First-principles data

Compound	Symmetry	Method	Calculated VBM–CBM gap [eV]
MgAgAs-type TiPtGe	-	HSE06	1.63
La$_{3}$Cu$_{3}$Bi$_{4}$	I-43d, #220	HSE06	0.53
Pd2OF2	I41/amd	HSE06	2.92
K$_{2}$Na$_{2}$O(O$_{2}$)	P-6m2, #187	HSE06	3.47